Computed values

| Crystal | Case | Functional | Remark | Result |
|---|---|---|---|---|
| a-SiO$_2$ (1.4 free OH nm⁻²) | etch step (*O)3SiF + HF(g) + NH3(g) → (*O)2SiF2 + *OH + NH3(g) (HF breaking the Si-O back bond, with NH3 as the proton's relay), fourfold-coordinated Si, initially 1.58 Å from F and 1.62/1.64/1.66 Å from its O neighbors, 1.66 Å bond dissociates, 1.45 nm² simulation cell | r2SCAN+rVV10 | one patch of a glass that a learned potential made; one site of one small amorphous model; the surface is metastable, as it has a lower form | ΔZPE for co-adsorption of both molecules prior to reaction 0.16 eV |
| amorphous Si$_2$N$_2$O surface with 1.7 NH$_2$/nm², 3.4 OH/nm² and 3.4 NH/nm² | etch step (*NH)2(*O)Si(OH) + HF(g) + HF(g) → (*NH)2(*O)SiF + HF(g) + H2O(g) (HF replacing OH, with a second HF as the proton's relay), Si center, neighbors before reaction O (1.62 Å), O (1.66 Å), N (1.70 Å) and N (1.73 Å), scission of the 1.62 Å bond, 1.18 nm² cell | r2SCAN+rVV10 | one patch of a glass that a learned potential made; one site of one small amorphous model; the surface is metastable, as it has a lower form | ΔZPE for co-adsorption of both molecules prior to reaction 0.09 eV |
| hydroxylated α-Al2O3(1-102), with 4.1 terminal OH and 4.1 bridging OH per nm² | etch step *Al + *OH + HCl(g) + H2O(g) → *Al-Cl + H2O(g) + H2O(g) (HCl turning OH into H2O, with H2O as the proton's relay), 1.22 nm² cell | r2SCAN+rVV10 | - | ΔZPE for co-adsorption of both molecules prior to reaction 0.19 eV |
| hydroxylated tetragonal SrTiO$_3$(001) with SrO termination, carrying 3.3 OH in Sr–Sr bridge sites and 3.3 lattice OH per square nanometre | etch step *Ti + *OH + HF(g) + NH3(g) → *Ti-F + H2O(g) + NH3(g) (HF turning OH into H2O, with NH3 as the proton's relay, with its F going to Ti), surface area of 1.21 nm² per cell | r2SCAN+rVV10 | the surface is metastable, as it has a lower form | ΔZPE for co-adsorbing both reactant molecules prior to reaction 0.16 eV; ZPE correction to the reaction energy (separated reactants → separated products) 0.00 eV |
| β-Si3N4(0001) with 6.0 OH and 6.0 NH per nm² | etch step (*N)2(*NH)Si(OH) + HF(g) + NH3(g) → (*N)(*NH)SiF(OH) + *NH + NH3(g) (HF breaking the Si-N back bond (to *N), with NH3 as the proton's relay), 1.50 nm² cell | r2SCAN+rVV10 | a proton is already shared or passed in the adsorbed state; the surface is metastable, as it has a lower form | ΔZPE for co-adsorption of both molecules prior to reaction 0.18 eV |
| Ge(111), with one H on each top Ge atom | etch step (*Ge)SiHF2 + HF(g) + H2O(g) → *GeH + H2O(g) + SiHF3(g) (HF breaking the last Si-Ge back bond, with H2O as the proton's relay), 1.25 nm² cell | r2SCAN+rVV10 | - | ΔZPE for co-adsorption of both molecules prior to reaction 0.17 eV |